Simulation summary

[SCAN+rVV10] GaHf3C [Cmcm], neutral C vacancy defect, 30-atom cell, from the pure elements (remark: doubtful: it includes the strain energy of another functional's geometry): E_f = 3.16 eV
[DFT (LDA)] Sr2RhCoSi2 [P-4m2], Pb substituting for Si, 25% Pb: density of states N(E) averaged over approximately E_F ± 0.4 eV = 0.641 states/eV per atom
[r²SCAN+rVV10] Mn2B [Fddd], (010) surface, 5.3 Å film (remark: doubtful): E_vac − E_F = 3.96 eV
[DFT-HSE06] Ba2Li2PSb [P-6m2], (11-20) facet, 9.4 Å film: surface energy σ = 0.63 J/m²
[DFT-r2SCAN] SnPb2S3 [Immm], (001) facet, 12.4 Å film: computed min. direct gap = 1.126 eV
[PBEsol+SOC] HgO [P3221], Mn substituting for Hg, 1 in 12 (remark: doubtful: the moment doesn't fit the electron count, so bands are partly filled on this k-mesh): net magnetic moment of the simulation cell (spin only) = 4.452 μB, highest spin magnetic moment among all atomic sites = 3.926 μB, largest single-atom μ_orb (magnitude) = 0.014 μB
[DFT-PBEsol] Ir2USi2 [P4/nmm], (100) facet, 6.1 Å film (remark: not the ground state): density of states N(E) averaged over approximately E_F ± 0.2 eV = 1.739 states/eV per atom, spin polarisation in the vicinity of the Fermi level = 59.98 %, highest spin magnetic moment among all atomic sites = 2.085 μB
[MS0] ordered Hf0.25Zr0.75Bi [Pmmn], Sn replacing Bi (site 1 of 3), 1 in 16 (remark: doubtful: it includes the strain energy of another functional's geometry): substitution energy E_sub = -0.06 eV
[DFT-HSE06] ZnY4Se3 [Pm-3m], Ni replacing Zn, 1 in 4 (remark: doubtful: it includes the strain energy of another functional's geometry): substitution energy E_sub = 0.65 eV
[DFT-HSE06] Hf5Fe4Pd [P4/mmm], (110) surface, 8.7 Å film (remark: doubtful: it includes the strain energy of another functional's geometry): surface energy σ = 2.47 J/m²
[DFT-PBEsol] CuPt2Ti [P4/mmm], (110) facet, 6.8 Å film: density of states N(E) averaged over approximately E_F ± 0.2 eV = 0.435 states/eV per atom
[DFT-r2SCAN] AlGaHf [P4/nmm], (100) facet, 9.6 Å film: E_vac − E_F = 4.24 eV
[r²SCAN+D3(BJ)] Mo2Ta2C3 [C2/m], (010) facet, 4.6 Å film: surface energy σ = 3.58 J/m²
[DFT-PBEsol] CaY2Te3 [P-3m1] (remark: without LO-TO splitting): maximum zone-center phonon frequency (no LO-TO splitting) = 187 cm-1
[DFT-HSE06] HfTa3C2 [P-3m1], Sc substituting for Hf, 1 in 6: density of states N(E) averaged over approximately E_F ± 0.4 eV = 0.381 states/eV per atom
[DFT-r2SCAN] CuTi10Sb5 [C2], neutral H interstitial, 32-atom cell: density of states N(E) averaged over approximately E_F ± 0.4 eV = 0.814 states/eV per atom
[WC] Zr2Rh2Ag [P4/mbm], (100) surface, 7.5 Å film (remark: doubtful: it includes the strain energy of another functional's geometry): surface energy σ = 2.10 J/m²
[DFT-r2SCAN] Al4Ga4N5As3 [Cm], neutral Al vacancy defect (next to 4 N), 32-atom cell, from the pure elements (remark: doubtful: a label or description may not fit the structure that was computed): E_f = 0.98 eV
[DFT-PBEsol] Ta5Mo2 [R-3m]: density of states N(E) averaged over approximately E_F ± 0.4 eV = 0.938 states/eV per atom, VRH shear modulus G = 74.12 GPa, aggregate Young's modulus Y (VRH) = 200.5 GPa, C11 = 314.9 GPa, C12 = 185.8 GPa, C13 = 169.0 GPa
[DFT-PBEsol] Ba2ZnBi2 [Cmc21], (100) surface, 4.9 Å film: electron affinity χ = 1.85 eV
[DFT (LDA)] LiC6 [P6/mmm]: density of states N(E) averaged over approximately E_F ± 0.2 eV = 0.160 states/eV per atom
[DFT-r2SCAN] ZnCuHf [P-62m], (10-10) facet, 17.5 Å film: density of states N(E) averaged over approximately E_F ± 0.2 eV = 0.671 states/eV per atom
[DFT-PBEsol] Sn2V2S3Se5, neutral S vacancy defect (site 1 of 3) in a sheet, 36-atom cell (remark: doubtful): E_vac − E_F = 5.34 eV
[DFT-HSE06] SnMo2WS8 [P3m1], neutral Mo vacancy defect (site 2 of 2), 36-atom cell: density of states N(E) averaged over approximately E_F ± 0.4 eV = 0.045 states/eV per atom
[DFT-PBEsol] Be2MgSe3 [Cc], (010) facet, 11.5 Å film: electron affinity χ = 3.14 eV
[optB86b-vdW] zinc-blende MgSe [F-43m]: computed largest gap near E_F = 2.625 eV, computed energy gap between occupied and unoccupied states = 2.625 eV; vs experiment: band gap 4.05 eV (zinc blende, 300 K)
[DFT-r2SCAN] IrTa [Pmma]: density of states N(E) averaged over approximately E_F ± 0.4 eV = 0.733 states/eV per atom
[DFT-r2SCAN] ordered Sr0.75Ca0.25Ag [P4/mmm], Pb replacing Ag, 1 in 16: substitution energy E_sub = -1.12 eV
[r²SCAN+SOC] SnCu3 [Pm-3m], (111) facet, 11.0 Å film (remark: doubtful): density of states N(E) averaged over approximately E_F ± 0.2 eV = 0.324 states/eV per atom
[EV93] Rh3Mn2La [P6/mmm]: density of states N(E) averaged over approximately E_F ± 0.4 eV = 0.730 states/eV per atom, spin polarisation in the vicinity of the Fermi level = 16.42 %, highest spin magnetic moment among all atomic sites = 3.440 μB
[DFT-r2SCAN] La2RuZn3 [R-3m], neutral Ru vacancy, 24-atom cell: average nearest-neighbor outward relaxation at the defect site = 0.031 Å, greatest distance moved by any host atom = 0.114 Å
[mBEEF] Al3GaInSb5 [Imm2] (remark: doubtful: it includes the strain energy of another functional's geometry): heat of formation = -0.24 eV/atom